First-principles data

r2SCAN run on cubic ordered In0.25Al0.75P (No. 215), substitutional Hf on the In site, ordered alloy finished: Hf–P nearest-neighbour bond length for charge +1 = 2.51 Å, off-centre displacement of the Hf atom at charge +1 = 0.01 Å, Hf–P nearest-neighbour bond length for charge 0 = 2.51 Å, off-centre displacement of the Hf atom at charge 0 = 0.01 Å